Computed values

| formula | symmetry | case | functional | remark | result |
|---|---|---|---|---|---|
| NbSi2 | P6222 | Ag migration by the vacancy mechanism, on Nb's site, paired with a vacancy of Nb | optB86b-vdW on r2SCAN geometries | not checked against measurements; an upper bound; activation energies built on it missed their lab check | migration barrier in all three dimensions 4.60 eV; peak energy of the highest impurity–vacancy exchange step, measured from the most strongly bound impurity–vacancy pair 3.32 eV |
| amorphous Ga-Zn oxide (Ga:Zn = 1:1) | - | O atom (bonded to 1 Ga and 3 Zn; 3.61 Å from the defect) at an O vacancy holding one H (charge +1; as H on metal; the missing O was bonded to 1 Ga and 3 Zn; nearest metals Zn at 2.0 Å, Zn at 2.0 Å, Ga at 2.1 Å, Zn at 2.1 Å and Ga at 3.2 Å) | DFT (r2SCAN) | such values missed their lab check; a learned potential made the glass; the sign means little, as η is near 1 | ¹⁷O quadrupole coupling C_Q (eQV_zz/h) -2.85 MHz; quadrupole asymmetry parameter η 0.93 |
| β-Ga2O3 | C2/m | C on O's site next to Ti on Ga's site, charge 0, spin 1/2, on the Ga site with 6 O at a mean 2.00 Å and the O site with 3 Ga at a mean 1.87 Å, about Cs symmetry, nucleus: O with 2 Ga at 1.85 to 2.00 Å and 1 Ti at 1.92 Å, 2.89 Å from the atom with the most spin, mean of 2 alike | DD-PBE0 on HSE06 geometries | this charge is never the stable one; the sign means little, as η is near 1 | ¹⁷O NQCC 3.69 MHz |
| Al(C2H5)Cl2 on the (001) face of Al/Cu-terminated η2-CuAl in the b < c < a setting | - | - | detailed balance with unit sticking on rev-vdW-DF2 | this method missed its lab check on binding energies | log10 of the desorption rate constant in s⁻¹ at 200 °C -4.3; log10 of the desorption rate constant in s⁻¹ at 300 °C -0.5; log10 of the desorption rate constant in s⁻¹ at 400 °C 2.1 |
| C on Si's site with added H near the interface of nitrided SiO2 on 4H-SiC(11-20) | - | 2.3 Å deep in the 4H-SiC, measured from interface 1 | HISS | one site in one model; not checked against measurements | detachment energy of hydrogen as a free atom, with the charge state staying at -1 3.35 eV; H binding energy Eb (free-atom reference, positive if bound, EF at the 4H-SiC CBM) 3.23 eV |
| V_O–H complex near the a-Al2O3/a-SiO2 interface | - | depth in a-Al2O3 = 1.2 Å, relative to interface 2 | HISS | one site in one model; the passivant doesn't stay bonded at the defect; includes a wider rearrangement of the stack; an unsure charge correction; the same calculation in HSE06 missed its lab check | thermodynamic charge-state transition energy (+3/+1) measured from the valence band top of amorphous Al2O3 2.99 eV |
| PbZrO3 | No. 55 | ruthenium at the zirconium position | hybrid DFT (HSE06) | less sure for a partly filled d or f shell; the host's gap is unsure | charge-state transition level (+/0) referenced to the VBM 1.41 eV; charge-state transition level (+/0) under the CBM 2.52 eV; charge-state transition level (0/-) referenced to the VBM 2.12 eV; charge-state transition level (0/-) under the CBM 1.81 eV; charge-state transition level (-/2-) referenced to the VBM 2.66 eV; charge-state transition level (-/2-) under the CBM 1.26 eV |
| interstitial H in amorphous In-Al oxide (In:Al = 2:1) | - | charge -1, with H bonded to In at 1.74 Å, In at 2.44 Å, and 2.43 Å from the nearest O | DFT (r2SCAN) | a learned potential made the glass; this method's wavenumbers just missed their lab check | highest harmonic wavenumber of H 1735 cm^-1; QB(H) -0.39 e |